formula; symmetry; method; remark; formation energy referenced to the Fm3̄m phases of LiF and LiCl [meV atom⁻¹]
cubic Li₄Cl₃F; #221; GGA-PBE; doubtful: the cell and its end members may not have kept one structure; 104.9
tetragonal Li₂ClF; #123; PET-OMAD-S (machine-learned potential); -; 170.6